Computed values

When a (111)-oriented Si-I surface (15.7 Å film, hydrogen-capped) is calculated with HSE06@PBE, the electron affinity (EA) is 3.56 eV. We ran HSE on a sheet of In2TeSe [P63mc] (2 layers) (remark: doubtful) and found that its electron affinity (EA) is 4.00 eV.